Au cluster with 5 atoms on Ru(0001), lowest flat-lying form
functional: r2SCAN+rVV10
minimum Au–Au distance within the cluster: 2.79 angstrom
d_min(Ru_surf): 2.68 angstrom
sum of the Bader charges of the cluster atoms: -1.04 e
cluster-projected net spin moment, Hirshfeld scheme: 0.0 μB
cluster–substrate binding energy excluding the relaxation of the detached cluster (positive = bound): 10.82 eV

amorphous In-Ga-Zn oxide (In:Ga:Zn = 2:1:1), O atom (bonded to 1 In and 2 Ga; 2.85 Å from the defect) at an O vacancy (charge 0; the missing O was bonded to 1 In, 1 Ga and 1 Zn; nearest metals Ga at 1.4 Å, In at 1.8 Å, Zn at 2.0 Å, In at 3.6 Å and In at 3.8 Å)
functional: r2SCAN meta-GGA
remark: not checked against measurements; a learned potential made the glass; with the core hole its sign may differ
O 1s binding energy shift without final-state effects, relative to the O average in the defect-free film: 0.15 eV
initial-state contribution to the O 1s binding energy shift, referenced to the same atom with no defect present: -0.15 eV

an isolated pair of neutral P and Mo atoms, lowest electronic state found, head-on collision, by centre-of-mass energy
functional: scalar-relativistic ωB97M-V
remark: not checked against measurements
distance of closest approach at 1000 eV: 0.529 angstrom
distance of closest approach at 3000 eV: 0.3581 angstrom

a-In–Ga–Zn–O with cation ratio In:Ga:Zn = 1:3:6, O atom (neighbours Ga at 1.90 Å (which has 4 O), Zn at 1.96 Å (3 O), Zn at 2.03 Å (5 O), Zn at 2.07 Å (3 O); 2.93 Å from the defect) at an O vacancy (charge 0; the missing O was bonded to 1 Ga and 3 Zn; nearest metals Ga at 1.6 Å, Zn at 1.6 Å, Zn at 1.9 Å, Zn at 2.5 Å and Zn at 3.3 Å), 1 eV broadening, energy scale calibrated to ZnO's measured peak
functional: r2SCAN with half a core hole
remark: such values missed their lab check; a learned potential made the glass
leading-edge position of the O K-edge XAS at σ_abs = 0.25 Mb: 532.19 eV
center of mass of the O K-edge XAS spectrum between 528 and 548 eV: 539.10 eV
X-ray absorption peak energy Ep (O K edge, 1st of 2 peaks): 537.7 eV
O K-edge absorption peak energy (2nd of 2 peaks): 545.8 eV

an isolated pair of neutral Y and Tl atoms, lowest electronic state found, relative to the separate atoms
functional: scalar-relativistic MP2
remark: not checked against measurements
E_int at R = 1 Å: 277.1 eV

aqueous scission of the yttrium–oxygen bond in Y(OH)2(H2O)-OY(OH)2(H2O) (a molecular model for Y2O3) by HF in the presence of H3O⁺, 3 further explicit waters, etchant at 1 mol/L, its parts already together, a path on which the metal first binds the new group
functional: B3LYP-D4/C-PCM
remark: this method missed its lab check; rough, as its top isn't a saddle; the metal has fewer neighbors than in many solids, so may react far more easily than its film; the metal may hold too few waters; ωB97M-V's barriers on metals are below measured ones; forms with a further bridge, which can be much lower, were left out
free energy rise between the two structures that determine the ωB97M-V barrier (25 °C): 23.3 kJ/mol

CaAl4 (I4/mmm, tetragonal), Ca interstitial (Ca_i)
functional: LAK + defect scattering theory
remark: not checked against measurements; less reliable, as a host atom has left its site
isotropic average of the dilute-limit defect resistivity per at.%: 24.7 μΩ cm per at.%

C6H6/Mo(321) adsorption system
functional: rev-vdW-DF2
closest C(ads)–Mo(surf) contact: 2.22 angstrom
r_max(C–C), adsorbate-internal bonds: 1.49 angstrom

an isolated pair of neutral V and Cr atoms, lowest electronic state found, head-on collision, by centre-of-mass energy
functional: scalar-relativistic MP2
remark: not checked against measurements
distance of closest approach at 100 eV: 0.866 angstrom
distance of closest approach at 300 eV: 0.686 angstrom
distance of closest approach at 1000 eV: 0.504 angstrom
distance of closest approach at 3000 eV: 0.3379 angstrom

Cu2O(100) slab with 5.6 bridge-bonded OH per nm² (native Cu oxide model), dicarbonyl(methylcyclopentadienyl)(nitrosyl)molybdenum adsorbed, 1.43 nm² cell
functional: r2SCAN+rVV10
remark: not checked against measurements
adsorption energy of the intact molecule, negative when bound: -0.90 eV

wurtzite Ga0.75Sc0.25N doped with 2.08% La on the cation sites, stress-free, one quasi-random Ga35Sc12LaN48 cell
functional: HSE06 hybrid DFT
remark: not checked against measurements
ε⊥^S (static, E ⊥ c): 10.42
εzz (static, z ∥ c) at constant strain: 12.67

Al3Ru2 (I4/mmm, tetragonal), paired Ru and Al vacancies
functional: RPBE
remark: not checked against measurements; uses lower magnetic states in which it wasn't relaxed
association energy (Al vacancy and Ru vacancy, isolated defects minus complex): 0.66 eV

amorphous In-Ga-Zn oxide (In:Ga:Zn = 4:2:3), O atom (bonded to 3 In and 1 Zn; 2.47 Å from the defect) at interstitial H (charge -1; as H on metal; nearest metals Ga at 1.8 Å, In at 1.8 Å, Zn at 2.5 Å, In at 2.8 Å and Ga at 2.8 Å)
functional: LAK on r2SCAN geometries
remark: such values missed their lab check; a learned potential made the glass; usually not the lowest form at this charge
¹⁷O quadrupolar coupling constant C_Q: 1.66 MHz

dissociation of adsorbed SiHI into SiI* and H* on Si-terminated CoSi2(111)
functional: r2SCAN+rVV10//rev-vdW-DF2
remark: the same calculation in rev-vdW-DF2 missed its lab check
activation energy (Ea) relative to the adsorbed reactant state: 0.85 eV

OH-terminated a-MoO3 (4.1 OH/nm²) as a model for molybdenum native oxide, HfCl4 adsorbed on a full inhibitor layer of (dimethylamino)trimethylsilane (bound by SiMe3(NMe2) + H* → SiC3H9* + C2H7N; 2.7 per nm²), less one molecule per cell,, 1.46 nm² cell
functional: r2SCAN+rVV10
remark: one patch of a glass that a learned potential made
minimum interatomic distance between Hf of the adsorbed molecule and O of the substrate surface: 2.19 angstrom
vertical position of the precursor's Hf atom relative to the topmost non-hydrogen atom of the unperturbed layer, positive above: -1.5 angstrom
net charge of the adsorbed molecule by Bader charge analysis: -0.04 e

reaction 2 Co(iPr-dad)2(g) + 9 Al(N(CH3)2)3(g) → Co2Al9(s) + 14 CH3CHCH2(g) + 35 HCN(g) + 71/2 H2(g) + 9 CH4(g), iPr-dad: 1,4-diisopropyl-1,4-diazabutadiene
functional: optB88-vdW//rev-vdW-DF2
remark: this method missed its lab check, putting depositions too far uphill
reaction energy (electronic): 70.83 eV
free energy change of the reaction at 200 °C, 1 bar of each gas: 0.96 eV
free energy change of the reaction at 300 °C, 1 bar of each gas: -11.16 eV
free energy change of the reaction at 400 °C, 1 bar of each gas: -23.31 eV

AlHMe2 adsorbed on a free monolayer of MoS2, coverage 0.72 per nm², intact
functional: HSE06-D3//r2SCAN+rVV10
remark: not checked against measurements; counts from the monomer, though the vapour can be largely dimers
electronic adsorption energy ΔE_ads, exothermic negative: -0.79 eV

wurtzite AlN (P6_3mc, hexagonal), C–vacancy complex (CN–VN), charge -1, spin 1/2, about Cs symmetry
functional: PBEsol on HSE06 geometries
total aluminum spin population: 0.71 electrons
total carbon spin population: 0.00 electrons
total nitrogen spin population: 0.29 electrons

the gas-phase reaction MgCp(SiMe3) → MgCp + SiMe3
functional: a collision-limit estimate on r2SCAN-D4//PBE0-D3(BJ)
remark: not checked against measurements
upper bound on log10(k∞/s⁻¹) at 200 °C: -6.4
upper bound on log10(k∞/s⁻¹) at 300 °C: -2.2
upper bound on log10(k∞/s⁻¹) at 400 °C: 0.8

gaseous GeH(NMe2)2, name: bis(dimethylamido)hydridogermanium
functional: binary-encounter-Bethe (BEB) theory on Hartree-Fock orbitals with an ωB97M-V threshold
remark: not checked against measurements
electron-impact TICS at 8 eV: 0.220 Å²
electron-impact TICS at 10 eV: 0.681 Å²
electron-impact TICS at 12 eV: 1.43 Å²
electron-impact TICS at 15 eV: 3.04 Å²
electron-impact TICS at 20 eV: 7.04 Å²
electron-impact TICS at 30 eV: 13.2 Å²

bare NiSi(010), in the setting Pnma, whose b is the shortest axis, surface Ni atom (bonded to 4 Si, and to C and Co of the adsorbate; level with the adsorbate-free surface's top heavy atom) beside intact adsorbed CoCp(CO)2, coverage 0.89 per nm²
functional: PBEsol ΔSCF on r2SCAN+rVV10 geometries
remark: its lab check passed, but had no case like this; the thin slab distorts; the surface is metastable, as it has a lower form; partly dissociated, with a bond stretched by over 18%; its calibration, in a metal, may not carry over; a bond of the surface opens
Ni 2p3/2 BE (vs. EF, one-point calibration to experiment): 853.46 eV

N dangling bond (backed by two Si and one Al) near the interface of Si3N4 on the polar faces of Al0.25Ga0.75N, 1.1 Å into the amorphous Si3N4 from interface 1, the metal face, (0001), of Al0.25Ga0.75N against Si3N4, Fermi level at the VBM of Al0.25Ga0.75N, against H2 molecules
functional: HSE06 hybrid DFT
remark: one site in one model; the carrier is trapped on other atoms nearby; not checked against measurements
defect formation energy from the H-passivated site, charge state 0: 2.11 eV

β-Si3N4 (P6_3/m, hexagonal), B–C complex (BSi–CN), charge +2, on the N site with 3 Si at 1.73 Å
functional: r2SCAN meta-GGA
remark: such values missed their lab check
initial-state Si 2p BE shift vs. pristine bulk (one atom, 3.6 Å from defect center): 1.25 eV
initial-state Si 2p BE shift vs. pristine bulk (one atom, 3.7 Å from defect center): 0.69 eV
initial-state N 1s BE shift vs. pristine bulk (one atom, 3.7 Å from defect center): 0.66 eV
initial-state N 1s BE shift vs. pristine bulk (one atom, 3.8 Å from defect center): 1.16 eV
initial-state N 1s BE shift vs. pristine bulk (one atom, 4.2 Å from defect center): 1.66 eV

isolated B⁰–Se⁰ atom pair, lowest electronic state found, positive if the Se end is positive
functional: scalar-relativistic r2SCAN
dipole moment μ at an interatomic distance of 0.1 Å: 1.72 D
dipole moment μ at an interatomic distance of 0.125 Å: 1.52 D
dipole moment μ at an interatomic distance of 0.15 Å: 1.22 D
dipole moment μ at an interatomic distance of 0.2 Å: 0.65 D
dipole moment μ at an interatomic distance of 0.25 Å: 0.50 D
dipole moment μ at an interatomic distance of 0.3 Å: 0.48 D